* tetragonal AuSc$_4$Zn$_3$ (P4/mmm): r²SCAN unscreened free-carrier plasma energy ħω_p 3.21 eV, minimum principal-axis bare plasma energy ħω_p,min 3.11 eV, lowest plasmon energy 12.94 eV, plasmonic quality factor −ε$_1$/ε$_2$ at 633 nm 0.00, solar absorptance α$_s$ (opaque) 47 %, T$_{lum}$ (film thickness 10 nm) 33 %
* tetragonal Ru$_3$W (I4/mmm): r²SCAN unscreened free-carrier plasma energy ħω_p 6.93 eV, minimum principal-axis bare plasma energy ħω_p,min 6.83 eV, lowest plasmon energy 10.33 eV, plasmonic quality factor −ε$_1$/ε$_2$ at 633 nm 0.44, solar absorptance α$_s$ (opaque) 27 %, T$_{lum}$ (film thickness 10 nm) 11 %
* Y2ZnBi4 (P-4m2): r²SCAN+rVV10 unscreened free-carrier plasma energy ħω_p 4.90 eV, minimum principal-axis bare plasma energy ħω_p,min 2.77 eV, lowest plasmon energy 14.18 eV, solar absorptance α$_s$ (opaque) 43 %, T$_{lum}$ (film thickness 10 nm) 23 %, hyperbolic window width 0.00 eV
* orthorhombic La$_3$ScSe$_4$ (Cmmm): r²SCAN+rVV10 unscreened free-carrier plasma energy ħω_p 4.80 eV, minimum principal-axis bare plasma energy ħω_p,min 4.61 eV, lowest plasmon energy 11.39 eV, plasmonic quality factor −ε$_1$/ε$_2$ at 633 nm 0.67, solar absorptance α$_s$ (opaque) 43 %, T$_{lum}$ (film thickness 10 nm) 74 %
* tetragonal Ge$_2$MnZr$_2$ (P4/mbm): r²SCAN unscreened free-carrier plasma energy ħω_p 2.75 eV, minimum principal-axis bare plasma energy ħω_p,min 2.53 eV, lowest plasmon energy 17.73 eV, solar absorptance α$_s$ (opaque) 49 %, T$_{lum}$ (film thickness 10 nm) 28 %, hyperbolic window width 0.00 eV
* bcc K: r²SCAN unscreened free-carrier plasma energy ħω_p 4.25 eV, lowest plasmon energy 3.74 eV, plasmonic quality factor −ε$_1$/ε$_2$ at 633 nm 12, solar absorptance α$_s$ (opaque) 8 %, T$_{lum}$ (film thickness 10 nm) 94 %, average interband ε₂ between 800 and 2500 nm 0.00 [observed: plasma energy 3.9 eV]
* CoIr2Zn (R3m): r²SCAN unscreened free-carrier plasma energy ħω_p 6.11 eV, minimum principal-axis bare plasma energy ħω_p,min 4.58 eV, lowest plasmon energy 22.67 eV, plasmonic quality factor −ε$_1$/ε$_2$ at 633 nm 0.32, solar absorptance α$_s$ (opaque) 31 %, T$_{lum}$ (film thickness 10 nm) 15 %
* RbNi2F6 (Fd-3m): r²SCAN+U unscreened free-carrier plasma energy ħω_p 1.70 eV, lowest plasmon energy 1.54 eV, width of the transparency window above the plasmon 6.73 eV, solar absorptance α$_s$ (opaque) 69 %, T$_{lum}$ (film thickness 10 nm) 95 %, average interband ε₂ between 800 and 2500 nm 2.5